Relaxed structures from a DFT study of interstitial O near the interface of amorphous HfO2 on amorphous InGa3Zn2O8

They can include metastable forms and reference structures, such as a clean host or a free molecule. Learned potentials proposed many of the starting structures, and made any amorphous part.

A periodic cell (Ga30Hf40In10O161Zn20, charge -1, net moment 1 μB), relaxed in r2SCAN:
261
Lattice="11 0 0 0 11 0 0 0 25.96" pbc="T T T"
O 6.314 8.37 0.019
Ga 0.896 4.86 0.182
O 0.631 1.318 0.368
Ga 1.827 9.34 0.549
O 4.526 5.748 0.743
O 4.284 10.984 0.667
O 0.589 8.005 0.797
O 10.284 5.832 0.946
O 3.466 8.453 0.916
Zn 4.763 1.888 0.979
In 9.737 2.439 1.089
O 7.697 9.949 1.347
Zn 7.28 0.847 1.726
O 1.838 5.494 1.693
O 7.185 5.861 1.712
Zn 7.087 7.96 1.801
In 9.783 9.814 1.838
O 1.03 10.345 1.929
Ga 1.395 1.281 2.12
O 6.216 2.612 2.139
Zn 5.707 4.569 2.068
Ga 4.503 9.766 2.093
O 3.151 2.014 2.174
Ga 0.506 6.761 2.272
O 9.05 7.77 2.344
O 0.582 3.014 2.388
O 9.338 0.863 2.478
Ga 8.897 5.603 2.53
In 3.468 6.758 2.461
O 8.894 3.717 2.555
Zn 2.624 3.826 2.694
O 5.231 8.072 2.865
O 5.764 0.051 2.984
O 1.699 7.85 3.161
O 4.236 4.883 3.37
O 3.337 10.155 3.474
Zn 7.549 2.86 3.623
O 10.587 5.784 3.564
Zn 4.043 1 3.704
Ga 1.496 9.66 3.728
Ga 0.153 4.052 3.888
O 10.293 9.638 3.989
O 1.165 0.745 4.058
O 8.165 6.038 4.29
In 10.074 0.791 4.509
In 9.057 7.936 4.496
Ga 6.74 10.64 4.468
O 1.888 4.252 4.559
Ga 5.445 7.877 4.715
O 7.1 8.876 4.688
O 8.006 0.965 4.939
O 3.457 6.882 4.858
O 10.213 2.955 5.029
O 6.58 3.548 5.083
Ga 3.456 5.034 5.15
O 3.665 1.965 5.262
Ga 7.195 5.175 5.546
O 1.603 9.319 5.583
O 5.878 6.425 5.714
O 5.843 0.227 5.961
In 1.886 1.244 6.019
Ga 2.737 8.014 6.096
Zn 5.048 2.889 6.167
O 4.551 8.679 6.325
O 10.804 0.323 6.55
O 9.719 7.887 6.46
Zn 0.001 9.305 6.678
Ga 7.432 1.086 6.773
Ga 10.398 3.388 6.804
O 4.062 4.521 6.822
Ga 4.717 10.366 7.105
O 1.028 2.666 7.296
O 10.486 5.144 7.259
O 7.899 5.165 7.271
O 3.005 0.001 7.385
Zn 5.62 7.205 7.417
O 6.283 2.302 7.562
O 9.059 2.297 7.577
Ga 9.062 6.607 7.62
O 1.988 7.434 7.669
O 8.297 10.729 7.77
Ga 9.909 0.601 8.208
Zn 0.869 5.89 8.241
O 7.373 7.631 8.209
O 0.343 9.813 8.646
O 5.768 10.39 8.589
In 7.637 3.591 8.694
Ga 4.151 4.653 8.757
O 4.491 6.658 8.874
Ga 7.4 9.397 8.856
Ga 2.161 10.334 8.895
Zn 1.72 2.655 9.013
O 3.721 2.853 9.113
Zn 5.414 1.521 9.164
O 10.127 6.877 9.211
Ga 2.802 7.391 9.405
O 5.941 4.623 9.535
O 2.318 5.439 9.517
O 3.418 9.173 9.572
O 1.89 0.782 9.941
O 9.871 0.986 10.04
Ga 10.655 8.672 9.993
O 7.106 2.048 10.087
O 8.87 9.324 10.136
In 6.275 6.609 10.189
O 8.754 4.158 10.463
O 1.289 7.776 10.532
O 6.343 8.776 10.465
O 4.739 0.683 10.726
Ga 9.482 5.847 10.698
Ga 4.817 9.868 10.714
O 1.109 3.137 10.768
Ga 8.233 0.889 10.956
Zn 0.469 0.437 11.144
In 3.266 2.028 11.194
O 8.091 6.861 11.208
Ga 1.799 4.857 11.331
Zn 7.209 3.459 11.636
O 3.471 4.064 11.633
O 10.923 5.272 11.646
Ga 7.858 8.797 11.708
O 0.06 9.555 11.746
O 5.107 6.63 11.905
In 10.3 3.045 12.071
O 7.439 10.675 12.084
Ga 1.087 7.984 12.439
O 4.47 9.367 12.425
O 8.354 2.031 12.46
Ga 4.686 5.019 12.551
O 2.021 6.272 12.744
O 2.87 1 12.93
O 0.065 1.207 12.871
O 6.004 3.839 13.017
Zn 5.636 8.039 13.213
O 1.148 3.64 13.436
O 10.518 7.377 13.363
O 7.558 8.245 13.439
Zn 10.351 10.316 13.355
Zn 3.341 10.216 13.649
O 9.546 4.191 13.703
Hf 0.167 5.47 13.813
O 2.088 8.614 13.919
Hf 7.28 0.823 13.976
Hf 1.657 1.898 14.217
O 4.16 5.282 14.332
O 8.811 10.712 14.394
Zn 8.856 7.383 14.587
Hf 3.097 7.004 14.699
O 5.632 1.888 14.894
O 4.903 7.898 14.994
Hf 5.304 3.835 15.146
O 0.181 10.395 15.073
O 5.98 10.495 15.071
O 8.431 2.03 15.309
O 1.57 5.75 15.291
O 3.06 2.757 15.51
O 7.053 4.843 15.516
O 9.948 5.831 15.535
O 2.883 10.842 15.465
Hf 8.865 3.998 15.664
O 0.55 1.759 15.913
Hf 9.759 0.555 16.091
Hf 4.622 0.613 16.252
O 7.837 7.46 16.325
Hf 6.256 8.848 16.329
Hf 1.321 9.472 16.396
O 8.22 10.031 16.535
O 2.599 7.785 16.566
O 10.83 7.946 16.758
O 10.884 3.951 16.933
Hf 0.493 6.025 16.972
O 5.262 4.013 17.124
Hf 1.805 2.894 17.184
O 4.754 9.804 17.358
O 8.395 4.272 17.639
O 5.432 7.273 17.591
O 10.543 10.307 17.612
O 5.994 1.156 17.723
Hf 6.815 5.7 17.693
Hf 9.054 8.456 17.788
O 9.475 1.7 17.886
O 3.486 1.797 17.922
O 2.069 4.803 17.946
O 2.242 10.078 18.023
O 7.234 9.437 18.308
Hf 3.666 8.17 18.356
O 1.026 1.756 18.722
Hf 5.304 2.868 18.81
Hf 9.987 3.585 18.813
O 8.207 6.799 18.755
O 10.719 5.738 18.863
O 1.67 7.614 19.072
Hf 10.241 0.441 19.269
Hf 6.567 0.104 19.427
Hf 2.748 0.49 19.415
O 6.072 4.837 19.383
O 3.802 6.433 19.578
O 10.068 8.422 19.593
O 6.996 2.172 19.843
Hf 1.779 5.671 19.846
O 3.642 9.465 20.019
O 4.718 0.984 20.073
O 8.835 4.486 20.189
O 8.498 10.855 20.19
O 0.72 3.952 20.295
O 0.895 10.742 20.285
O 4.215 3.454 20.426
Hf 9.434 6.438 20.423
O 9.89 2.107 20.483
Hf 0.856 8.737 20.569
Hf 4.756 5.362 21.065
O 6.264 9.867 21.09
O 2.408 1.652 21.18
O 0.375 6.757 21.294
Hf 7.682 3.297 21.357
O 8.112 7.679 21.372
Hf 0.599 2.386 21.503
O 2.672 5.596 21.687
Hf 4.455 9.067 21.856
Hf 8.196 9.627 21.865
Hf 4.247 2.043 22.027
O 6.624 4.905 21.966
O 5.342 7.197 21.976
O 10.322 9.47 21.996
O 2.342 8.428 22.065
O 9.093 5.594 22.423
O 6.262 2.147 22.536
O 4.221 10.98 22.538
O 4.243 3.983 22.895
Hf 7.252 6.654 22.933
O 8.721 2.799 23.022
Hf 1.684 6.759 23.033
O 0.482 3.506 23.144
O 0.46 0.954 23.236
O 7.274 8.682 23.543
O 8.725 10.761 23.547
Hf 10.735 10.176 23.796
Hf 9.658 4.401 23.926
O 0.385 8.207 23.968
O 4.301 8.919 24.028
O 3.193 1.726 24.067
Hf 7.125 2.188 24.435
O 3.139 6.356 24.385
O 0.35 5.793 24.502
O 5.822 5.959 24.472
Hf 3.935 10.859 24.558
O 6.086 0.294 24.703
Hf 1.281 2.193 24.66
O 8.551 6.485 24.695
Hf 4.159 4.478 24.768
O 1.92 10.281 24.949
O 8.055 3.896 25.145
Hf 7.523 9.954 25.171
O 5.438 3.004 25.411
Hf 10.234 7.355 25.381
Hf 4.657 7.451 25.361
O 10.704 3.5 25.549
O 2.353 3.835 25.48
O 9.642 9.4 25.55
Zn 7.223 5.485 25.813
O 8.221 1.245 25.911

A periodic cell (Ga30Hf40In10O161Zn20), relaxed in r2SCAN:
261
Lattice="11 0 0 0 11 0 0 0 25.96" pbc="T T T"
O 6.334 8.361 0.012
Ga 0.902 4.817 0.211
O 0.636 1.296 0.358
Ga 1.84 9.316 0.554
O 4.3 10.971 0.659
O 4.542 5.718 0.752
O 0.6 7.984 0.804
O 3.487 8.437 0.914
Zn 4.782 1.871 0.99
O 10.298 5.801 0.962
In 9.725 2.434 1.071
O 7.71 9.938 1.347
Zn 7.291 0.839 1.72
O 1.857 5.483 1.702
O 7.202 5.853 1.716
Zn 7.105 7.951 1.797
In 9.799 9.812 1.832
O 1.046 10.336 1.926
Ga 1.404 1.281 2.106
O 6.233 2.611 2.145
Zn 5.725 4.563 2.094
Ga 4.518 9.76 2.091
O 3.163 2.007 2.168
Ga 0.527 6.753 2.282
O 9.072 7.765 2.333
O 0.594 3.022 2.358
O 9.349 0.861 2.461
Ga 8.912 5.599 2.541
In 3.483 6.755 2.468
O 8.911 3.712 2.56
Zn 2.651 3.817 2.704
O 5.247 8.069 2.863
O 5.776 0.052 2.971
O 1.719 7.852 3.162
O 4.248 4.888 3.386
O 3.356 10.155 3.475
Zn 7.565 2.856 3.634
O 10.602 5.784 3.573
Zn 4.056 1 3.703
Ga 1.514 9.665 3.723
Ga 0.165 4.048 3.867
O 1.177 0.761 4.042
O 10.301 9.651 3.985
O 8.18 6.055 4.295
In 10.086 0.802 4.493
In 9.067 7.954 4.488
Ga 6.755 10.662 4.459
O 1.896 4.232 4.565
Ga 5.46 7.901 4.712
O 7.113 8.9 4.692
O 8.015 1.003 4.913
O 3.456 6.888 4.873
O 10.234 2.964 5.024
O 6.607 3.569 5.096
O 3.684 1.994 5.246
Ga 3.45 5.043 5.157
Ga 7.205 5.203 5.555
O 1.611 9.339 5.58
O 5.887 6.453 5.715
O 5.852 0.278 5.938
In 1.887 1.314 5.992
Ga 2.741 8.034 6.096
Zn 5.059 2.92 6.16
O 4.554 8.719 6.311
O 10.813 0.362 6.537
O 9.727 7.928 6.455
Ga 7.443 1.151 6.744
Zn 0.006 9.348 6.665
Ga 10.407 3.427 6.793
O 4.066 4.544 6.831
Ga 4.704 10.421 7.064
O 1.03 2.701 7.302
O 7.903 5.213 7.288
O 10.488 5.179 7.265
O 3 0.068 7.369
Zn 5.612 7.25 7.406
O 6.296 2.348 7.566
O 9.066 2.343 7.572
Ga 9.076 6.653 7.614
O 1.987 7.476 7.677
O 8.303 10.79 7.741
Ga 9.921 0.645 8.197
Zn 0.879 5.928 8.231
O 7.373 7.685 8.19
O 0.343 9.88 8.647
O 5.758 10.456 8.551
In 7.656 3.634 8.699
Ga 4.172 4.694 8.758
Ga 7.394 9.463 8.79
O 4.496 6.694 8.874
Ga 2.158 10.399 8.875
Zn 1.72 2.696 9.017
O 3.725 2.897 9.118
Zn 5.452 1.534 9.151
O 10.161 6.942 9.2
Ga 2.798 7.44 9.409
O 2.313 5.513 9.543
O 3.419 9.222 9.522
O 5.959 4.658 9.551
O 1.913 0.82 9.974
O 9.901 1.047 10.035
Ga 10.662 8.738 9.995
O 7.129 2.096 10.098
O 8.879 9.411 10.082
In 6.3 6.659 10.157
O 6.332 8.848 10.414
O 8.791 4.201 10.486
O 1.3 7.9 10.579
O 4.783 0.719 10.735
Ga 9.512 5.903 10.678
Ga 4.793 9.906 10.668
O 1.089 3.204 10.754
Ga 8.275 0.957 10.964
O 8.123 6.934 11.146
Zn 0.473 0.5 11.167
In 3.315 2.078 11.164
Ga 1.812 4.903 11.339
O 3.487 4.112 11.627
Ga 7.846 8.889 11.6
Zn 7.216 3.469 11.65
O 10.958 5.388 11.658
O 0.014 9.639 11.826
O 5.147 6.634 11.886
In 10.291 3.144 12.033
O 7.507 10.756 12.117
O 4.382 9.361 12.363
O 8.416 2.082 12.482
Ga 4.769 5.011 12.524
Ga 1.098 8.097 12.483
O 2.047 6.381 12.778
O 2.911 1.097 12.938
O 0.094 1.315 12.908
O 6.013 3.791 13.053
Zn 5.598 8.073 13.167
O 7.473 8.368 13.279
O 1.219 3.765 13.359
Zn 10.342 10.481 13.435
O 10.591 7.453 13.47
Zn 3.38 10.3 13.61
O 9.572 4.315 13.688
Hf 0.219 5.531 13.834
Hf 7.318 0.823 14.026
O 2.083 8.672 14.045
Hf 1.705 2.057 14.169
O 4.153 5.263 14.276
Zn 8.926 7.904 14.383
O 8.822 10.739 14.619
Hf 3.114 6.943 14.652
O 5.628 1.845 14.895
O 4.882 7.9 14.957
O 0.242 10.512 15.144
Hf 5.122 3.756 15.199
O 6.095 10.481 15.222
O 8.417 2.132 15.283
O 1.618 5.718 15.332
O 2.999 10.838 15.444
O 3.114 2.868 15.508
Hf 8.631 4.174 15.537
O 6.786 4.885 15.612
O 8.945 6.272 15.556
O 10.233 5.65 15.746
O 0.618 1.922 15.863
O 8.039 8.421 16.029
Hf 9.894 0.842 16.075
Hf 1.495 9.415 16.175
Hf 4.691 0.588 16.311
Hf 6.132 8.773 16.394
O 2.663 7.631 16.604
O 10.962 8.018 16.78
O 5.194 3.878 17.205
O 0.195 4.031 17.152
Hf 0.842 6.196 17.178
Hf 1.908 2.964 17.259
O 8.446 4.264 17.545
O 4.676 9.761 17.488
O 9.91 10.389 17.534
O 5.475 7.149 17.576
O 6.044 1.109 17.74
Hf 6.748 5.507 17.815
Hf 9.057 8.469 17.777
O 3.518 1.691 17.898
O 9.557 1.837 17.859
O 2.033 10.036 17.949
O 2.333 4.839 18.09
O 7.272 9.514 18.16
Hf 3.667 8.053 18.428
O 8.192 6.778 18.6
O 1.064 1.702 18.682
Hf 10.054 3.643 18.787
Hf 5.269 2.736 18.887
O 10.77 5.752 18.896
O 1.688 7.462 19.01
Hf 10.177 0.457 19.237
Hf 2.693 0.418 19.375
Hf 6.573 10.979 19.406
O 6.083 4.687 19.479
O 10.121 8.378 19.579
O 3.889 6.469 19.734
O 6.992 2.077 19.858
Hf 1.823 5.579 19.98
O 3.441 9.4 20.033
O 4.684 0.903 20.056
O 8.811 4.508 20.143
O 0.8 10.718 20.248
O 8.491 10.805 20.203
O 0.747 3.886 20.3
Hf 9.462 6.435 20.407
O 9.856 2.104 20.465
O 4.156 3.406 20.466
Hf 0.903 8.709 20.54
O 6.232 9.756 21.061
O 2.384 1.561 21.161
Hf 4.781 5.283 21.198
Hf 7.711 3.243 21.313
O 0.415 6.73 21.296
O 8.088 7.633 21.323
Hf 0.578 2.294 21.514
O 2.696 5.546 21.79
Hf 4.421 8.998 21.871
Hf 8.202 9.572 21.863
Hf 4.23 1.974 22.036
O 6.668 4.853 22.009
O 10.336 9.392 21.993
O 5.353 7.142 22.052
O 2.326 8.393 22.1
O 9.156 5.596 22.404
O 6.256 2.11 22.509
O 4.218 10.915 22.527
O 4.279 3.942 22.928
Hf 7.288 6.617 22.944
O 8.728 2.777 22.996
O 0.492 3.459 23.125
Hf 1.673 6.737 23.096
O 0.462 0.911 23.23
O 7.33 8.633 23.548
O 8.742 10.726 23.527
Hf 10.737 10.128 23.789
Hf 9.668 4.375 23.913
O 3.196 1.681 24.037
O 0.385 8.169 23.999
O 4.316 8.88 24.02
Hf 7.122 2.157 24.408
O 3.147 6.334 24.42
O 0.356 5.757 24.525
O 5.847 5.923 24.492
Hf 3.944 10.82 24.558
O 6.093 0.26 24.671
Hf 1.288 2.164 24.655
O 8.573 6.413 24.695
Hf 4.173 4.452 24.805
O 1.933 10.247 24.948
O 8.075 3.844 25.143
Hf 7.54 9.942 25.174
O 5.448 2.965 25.409
Hf 10.23 7.319 25.41
Hf 4.685 7.421 25.369
O 10.712 3.472 25.533
O 2.362 3.794 25.49
O 9.649 9.372 25.549
Zn 7.242 5.424 25.828
O 8.217 1.204 25.887

A periodic cell (Ga30Hf40In10O161Zn20), relaxed in r2SCAN:
261
Lattice="11 0 0 0 11 0 0 0 25.96" pbc="T T T"
O 6.291 8.388 0.027
Ga 0.877 4.839 0.201
O 0.628 1.313 0.368
Ga 1.819 9.339 0.556
O 4.518 5.733 0.746
O 4.278 10.977 0.664
O 0.551 8.03 0.825
O 3.455 8.447 0.919
Zn 4.771 1.877 0.988
O 10.281 5.821 0.955
In 9.731 2.432 1.09
O 7.704 9.949 1.346
Zn 7.286 0.846 1.728
O 1.839 5.497 1.692
O 7.183 5.856 1.72
Zn 7.087 7.96 1.798
In 9.793 9.805 1.835
O 1.044 10.354 1.936
Ga 1.403 1.285 2.119
O 6.223 2.609 2.146
Zn 5.716 4.562 2.087
Ga 4.506 9.762 2.094
O 3.158 2.015 2.174
Ga 0.514 6.764 2.28
O 9.045 7.767 2.34
O 0.59 3.023 2.376
O 9.346 0.856 2.471
Ga 8.899 5.602 2.537
In 3.472 6.754 2.473
O 8.899 3.716 2.556
Zn 2.635 3.826 2.7
O 5.235 8.069 2.863
O 5.772 0.049 2.98
O 1.712 7.85 3.167
O 4.244 4.88 3.378
O 3.35 10.158 3.481
Zn 7.558 2.859 3.63
O 10.594 5.787 3.568
Zn 4.059 1.004 3.703
Ga 1.509 9.661 3.73
Ga 0.165 4.057 3.883
O 10.309 9.638 3.986
O 1.179 0.756 4.055
O 8.178 6.04 4.297
In 10.091 0.795 4.502
In 9.068 7.941 4.493
Ga 6.754 10.645 4.463
O 1.898 4.248 4.565
Ga 5.462 7.875 4.711
O 7.111 8.881 4.688
O 8.026 0.972 4.929
O 3.472 6.878 4.866
O 10.23 2.962 5.029
O 6.61 3.549 5.103
Ga 3.468 5.028 5.16
O 3.691 1.98 5.256
Ga 7.217 5.18 5.561
O 1.622 9.324 5.587
O 5.896 6.428 5.717
O 5.869 0.247 5.959
In 1.907 1.262 6.004
Ga 2.755 8.018 6.096
Zn 5.073 2.889 6.178
O 4.571 8.689 6.319
O 10.826 0.338 6.545
O 9.741 7.901 6.454
Zn 0.013 9.325 6.668
Ga 7.467 1.106 6.76
Ga 10.431 3.399 6.799
O 4.084 4.521 6.833
Ga 4.733 10.38 7.087
O 1.058 2.674 7.295
O 10.519 5.15 7.278
O 7.931 5.182 7.287
O 3.029 0.024 7.375
Zn 5.645 7.231 7.408
O 6.325 2.313 7.574
O 9.096 2.31 7.583
Ga 9.109 6.617 7.617
O 2.024 7.435 7.678
O 8.331 10.755 7.771
Ga 9.949 0.619 8.215
Zn 0.915 5.891 8.248
O 7.403 7.649 8.206
O 0.369 9.845 8.646
O 5.79 10.401 8.574
In 7.688 3.595 8.7
Ga 4.202 4.66 8.763
Ga 7.436 9.42 8.826
O 4.539 6.656 8.875
Ga 2.187 10.346 8.878
Zn 1.757 2.661 9.005
O 3.766 2.856 9.107
Zn 5.497 1.491 9.161
O 10.199 6.913 9.2
Ga 2.843 7.397 9.406
O 3.461 9.181 9.526
O 5.994 4.614 9.562
O 2.357 5.469 9.554
O 1.955 0.781 9.957
Ga 10.698 8.714 10.006
O 9.934 1.014 10.055
O 7.175 2.043 10.106
O 8.917 9.363 10.117
In 6.335 6.621 10.161
O 8.834 4.156 10.477
O 6.388 8.81 10.453
O 1.342 7.866 10.554
Ga 9.559 5.861 10.664
Ga 4.839 9.866 10.67
O 4.836 0.68 10.75
O 1.153 3.144 10.755
Ga 8.308 0.894 10.984
In 3.353 2.038 11.14
O 8.161 6.872 11.142
Zn 0.532 0.483 11.175
Ga 1.859 4.843 11.369
Zn 7.254 3.452 11.629
O 3.546 4.066 11.63
O 10.99 5.305 11.643
Ga 7.903 8.814 11.656
O 0.085 9.633 11.818
O 5.162 6.618 11.879
In 10.331 3.096 12.031
O 7.597 10.681 12.169
Ga 1.173 8.072 12.442
O 4.433 9.322 12.369
O 8.421 2.051 12.49
Ga 4.786 5.003 12.531
O 2.106 6.352 12.766
O 2.938 1.052 12.904
O 0.124 1.289 12.911
O 6.096 3.845 13.049
Zn 5.649 8.034 13.176
O 1.287 3.759 13.337
O 10.617 7.408 13.28
O 7.553 8.191 13.327
Zn 10.363 10.445 13.433
Zn 3.413 10.264 13.593
O 9.656 4.212 13.738
Hf 0.216 5.518 13.814
Hf 7.38 0.879 14.037
O 2.101 8.643 14.034
Hf 1.776 2.049 14.144
O 4.224 5.257 14.315
Zn 9.025 7.538 14.355
O 8.851 10.774 14.64
Hf 3.13 6.925 14.664
O 5.703 1.897 14.891
O 4.899 7.9 14.962
O 0.251 10.488 15.147
Hf 5.364 3.846 15.18
O 6.101 10.511 15.204
O 8.502 2.168 15.319
O 1.599 5.711 15.305
O 3.012 10.835 15.408
O 3.167 2.813 15.5
O 9.98 5.993 15.514
O 7.055 4.914 15.584
Hf 8.916 4.167 15.698
O 0.645 1.916 15.824
O 8.309 8.723 15.8
Hf 9.926 0.824 16.089
Hf 4.687 0.648 16.245
Hf 1.522 9.418 16.17
O 7.813 7.433 16.402
Hf 6.144 8.789 16.384
O 2.651 7.648 16.583
O 10.94 8.067 16.828
O 10.916 4.06 16.923
Hf 0.595 6.153 17.021
Hf 1.861 2.971 17.177
O 5.295 3.973 17.184
O 4.693 9.769 17.429
O 5.416 7.197 17.63
O 9.9 10.395 17.558
O 6.01 1.143 17.712
O 8.415 4.327 17.675
O 3.491 1.785 17.882
O 9.547 1.855 17.871
Hf 6.759 5.583 17.87
Hf 9.057 8.456 17.853
O 2.069 10.102 17.911
O 2.115 4.835 17.986
O 7.293 9.538 18.082
Hf 3.638 8.073 18.405
O 1.04 1.783 18.643
Hf 10.046 3.655 18.834
O 8.152 6.794 18.82
Hf 5.264 2.781 18.86
O 10.719 5.762 18.869
O 1.663 7.55 19.05
Hf 10.148 0.467 19.247
Hf 2.684 0.472 19.345
Hf 6.544 0.002 19.367
O 6.091 4.708 19.509
O 10.091 8.413 19.601
O 3.813 6.399 19.653
O 6.962 2.091 19.848
Hf 1.775 5.642 19.909
O 4.665 0.925 20.022
O 3.456 9.431 20.017
O 8.85 4.489 20.232
O 0.806 10.748 20.204
O 8.451 10.821 20.18
O 0.718 3.928 20.306
O 9.863 2.102 20.471
O 4.158 3.419 20.453
Hf 9.433 6.447 20.464
Hf 0.893 8.747 20.556
O 6.211 9.786 21.024
O 2.367 1.591 21.147
Hf 4.724 5.309 21.191
Hf 7.634 3.279 21.323
O 0.389 6.76 21.293
O 8.097 7.681 21.387
Hf 0.568 2.332 21.516
O 2.65 5.575 21.747
Hf 4.405 9.041 21.857
Hf 8.164 9.621 21.872
Hf 4.204 2.002 22.032
O 6.622 4.894 22.026
O 5.308 7.176 22.007
O 10.31 9.457 21.987
O 2.311 8.424 22.096
O 6.221 2.134 22.522
O 9.108 5.643 22.461
O 4.215 10.951 22.529
O 4.231 3.968 22.919
O 8.693 2.8 22.981
Hf 7.242 6.661 22.965
O 0.468 3.483 23.134
Hf 1.65 6.755 23.077
O 0.444 0.939 23.23
O 7.233 8.697 23.538
O 8.711 10.757 23.538
Hf 10.714 10.157 23.793
Hf 9.648 4.376 23.908
O 3.174 1.703 24.036
O 0.363 8.195 23.986
O 4.283 8.906 24.018
Hf 7.102 2.186 24.419
O 3.116 6.353 24.409
O 0.326 5.779 24.516
O 5.805 5.958 24.487
Hf 3.927 10.843 24.56
O 6.071 0.294 24.692
Hf 1.269 2.18 24.662
O 8.508 6.523 24.73
Hf 4.146 4.477 24.804
O 1.912 10.273 24.95
O 8.038 3.897 25.115
Hf 7.512 9.96 25.178
O 5.424 2.993 25.412
Hf 10.21 7.343 25.403
Hf 4.645 7.451 25.371
O 10.686 3.486 25.539
O 2.338 3.816 25.486
O 9.626 9.398 25.54
Zn 7.21 5.469 25.825
O 8.203 1.248 25.898
